Simulation summary

| crystal | space group | case | theory | remark | result |
|---|---|---|---|---|---|
| (0 1 0)-oriented Ga2Al2P3As surface | Cm | 9.8 Å thick | DFT (r2SCAN) | - | surface energy 0.93 J/m2 |
| Ta3Nb4VC6N2 | Cm | - | MACE-MPA-0 (machine-learned potential) | - | volume 11.3 Å³/atom |
| (11-20)-oriented InGa2PAs2 surface | P3m1 | 8.1 Å thick | DFT (r2SCAN) | - | ionization potential 5.33 eV |
| Ga3Se2S | - | nanosheet | DFT (PBEsol) | - | electron affinity 4.04 eV |
| (10-10)-oriented K2HgAs surface | P6_3/mmc | 9.0 Å thick | DFT (PBEsol) | - | surface energy 0.09 J/m2 |
| (1 0 0)-oriented MgCd3HgTe5 surface | Imm2 | 7.0 Å thick | DFT (PBE) | - | surface energy 0.23 J/m2 |
| omeiite (OsAs2) | Pnnm | Ge atom occupying an As lattice site, on 1 of 16 sublattice sites | revTPSS | doubtful: it includes the strain energy of another functional's geometry | substitution energy 0.82 eV |
| Pb2ZrSnO6 | Pmm2 | - | HSE06@PBE | - | calculated band gap 3.41 eV |